Computed values

substitutional Ru on the Al site at the Σ7(321)[1̄11] symmetric tilt grain boundary in CsCl-type RuAl (1.0 solute atoms per nm²) was studied in PBEsol + Landauer transport (remark: the same calculation in r2SCAN missed its lab check on pure metals' clean boundaries; may not be converged), where its excess specific resistance relative to the clean boundary equals 0.010 fΩ m², its RA product equals 1.08 fΩ m², its mean electron reflectivity equals 59.5 % and its Landauer–Büttiker conductance per unit area equals 0.5534 ×10¹⁵ S/m².
Within PBEsol+SOC + Landauer transport, Si at the Σ3(111)[11̄0] symmetric tilt CTB of fcc Ir (substituting for Ir, 3.12 solute atoms per nm²) (remark: the same calculation in r2SCAN missed its lab check on pure metals' clean boundaries; may not be converged) is found to have an excess specific resistance relative to the clean boundary of 0.276 fΩ m², a RA product of 0.414 fΩ m², a mean electron reflectivity of 42.9 % and a Landauer–Büttiker conductance per unit area of 1.036 ×10¹⁵ S/m².
the Cu_Ni substitutional defect at the (110) twin boundary of MnP-type NiSi (1.47 solute atoms per nm²) was studied in LAK + Landauer transport (remark: the same calculation in r2SCAN missed its lab check on pure metals' clean boundaries; may not be converged), where its excess specific resistance relative to the clean boundary equals -0.040 fΩ m², its RA product equals 1.15 fΩ m², its mean electron reflectivity equals 40.7 % and its Landauer–Büttiker conductance per unit area equals 0.3551 ×10¹⁵ S/m².
Within r2SCAN + Landauer transport, Ti at the Σ9 (114)[11̄0] symmetric tilt boundary in body-centred cubic Mo (substituting for Mo, 1.19 solute atoms per nm²) (remark: this method missed its lab check on pure metals' clean boundaries; may not be converged) is found to have an excess specific resistance relative to the clean boundary of -0.015 fΩ m², a RA product of 0.876 fΩ m², a mean electron reflectivity of 51.8 % and a Landauer–Büttiker conductance per unit area of 0.5918 ×10¹⁵ S/m².
substitutional Zn (on Ti) at the (011) twin interface in Strukturbericht C54 TiSi₂ (3.53 solute atoms per nm², with a the shortest axis and c the longest) was studied in r2SCAN + Landauer transport (remark: this method missed its lab check on pure metals' clean boundaries; may not be converged), where its excess specific resistance relative to the clean boundary equals 2.1 fΩ m², its RA product equals 2.92 fΩ m², its mean electron reflectivity equals 64.1 % and its Landauer–Büttiker conductance per unit area equals 0.2193 ×10¹⁵ S/m².
C at the asymmetric 86° grain boundary (8 -9 1 5)/(4 -3 -1 -15) in hcp Ru (lowest arrangement found, 7.72 solute atoms per nm²) was studied in LAK + Landauer transport (remark: the same calculation in r2SCAN missed its lab check on pure metals' clean boundaries; the solute changed the boundary's structure; a lower structure may exist), where its excess specific resistance relative to the clean boundary equals 0.044 fΩ m², its RA product equals 0.866 fΩ m², its average electron reflection coefficient, incident from the (8 9̄ 1 5) grain equals 55.8 %, its average electron reflection coefficient, incident from the (4 3̄ 1̄ 1̄5) grain equals 61.6 % and its Landauer–Büttiker conductance per unit area equals 0.6784 ×10¹⁵ S/m².
Within PBEsol + Landauer transport, Co substituting for Cu at the (101)[010] symmetric tilt grain boundary in θ-CuAl2 (1.08 solute atoms per nm²) (remark: the same calculation in r2SCAN missed its lab check on pure metals' clean boundaries; a lower structure of the clean boundary exists; may not be converged) is found to have an excess specific resistance relative to the clean boundary of 0.045 fΩ m², a RA product of 0.682 fΩ m², a mean electron reflectivity of 40.8 % and a Landauer–Büttiker conductance per unit area of 0.5986 ×10¹⁵ S/m².
grain-boundary N in fcc Cu (Σ13 symmetric tilt, plane (431), axis [1̄11]) (interstitial, 3.07 solute atoms per nm²) was studied in PBEsol + Landauer transport (remark: the same calculation in r2SCAN missed its lab check on pure metals' clean boundaries; the solute changed the boundary's structure; may not be converged), where its excess specific resistance relative to the clean boundary equals 0.433 fΩ m², its RA product equals 0.574 fΩ m², its mean electron reflectivity equals 39.9 % and its Landauer–Büttiker conductance per unit area equals 0.6956 ×10¹⁵ S/m².
Within PBEsol + Landauer transport, Si at the Σ3(111)[11̄0] symmetric tilt CTB of fcc Rh (substituting for Rh, 3.2 solute atoms per nm²) (remark: the same calculation in r2SCAN missed its lab check on pure metals' clean boundaries; may not be converged) is found to have an excess specific resistance relative to the clean boundary of 0.232 fΩ m², a RA product of 0.309 fΩ m², a mean electron reflectivity of 40.5 % and a Landauer–Büttiker conductance per unit area of 1.309 ×10¹⁵ S/m².
Within r2SCAN + Landauer transport, P substituting for Al at the Σ11 (113)[1-10] symmetric tilt grain boundary in L12 Al3Sc (1.81 solute atoms per nm²) (remark: this method missed its lab check on pure metals' clean boundaries; may not be converged) is found to have an excess specific resistance relative to the clean boundary of -0.040 fΩ m², a RA product of 1.69 fΩ m², a mean electron reflectivity of 49.3 % and a Landauer–Büttiker conductance per unit area of 0.2908 ×10¹⁵ S/m².
C at an interstitial site of the asymmetric (1 5̄ 5)/(7̄ 1̄ 1) grain boundary (Σ17, 61.9°) in fluorite CoSi₂ (site ranked 14 of 107 from the most stable by a learned potential, 0.99 solute atoms per nm²) was studied in r2SCAN + Landauer transport (remark: this method missed its lab check on pure metals' clean boundaries; may not be converged), where its excess specific resistance relative to the clean boundary equals -0.21 fΩ m², its RA product equals 2.76 fΩ m², its average electron reflection coefficient, incident from the (1 5̄ 5) grain equals 68.9 %, its average electron reflection coefficient, incident from the (7̄ 1̄ 1) grain equals 68.5 % and its Landauer–Büttiker conductance per unit area equals 0.2491 ×10¹⁵ S/m².
Within r2SCAN + Landauer transport, Co substituting for Mo at the (112)[1-10] symmetric tilt grain boundary in C11b MoSi2 (2.44 solute atoms per nm²) (remark: this method missed its lab check on pure metals' clean boundaries; the functionals differ widely on the added resistance; may not be converged; sensitive to the cell, as the crystal has few channels) is found to have an excess specific resistance relative to the clean boundary of 1.2 fΩ m², a RA product of 16.1 fΩ m², a mean electron reflectivity of 67.6 % and a Landauer–Büttiker conductance per unit area of 0.04209 ×10¹⁵ S/m².
Within PBEsol + Landauer transport, the CsCl-type NiAl Σ3 (111)[11̄0] symmetric tilt boundary with Mn replacing Al (3.52 solute atoms per nm²) (remark: the same calculation in r2SCAN missed its lab check on pure metals' clean boundaries; what a magnetic solute adds depends strongly on the functional; may not be converged) is found to have an excess specific resistance relative to the clean boundary of 0.314 fΩ m², a RA product of 0.993 fΩ m², a mean electron reflectivity of 51.8 % and a Landauer–Büttiker conductance per unit area of 0.5220 ×10¹⁵ S/m².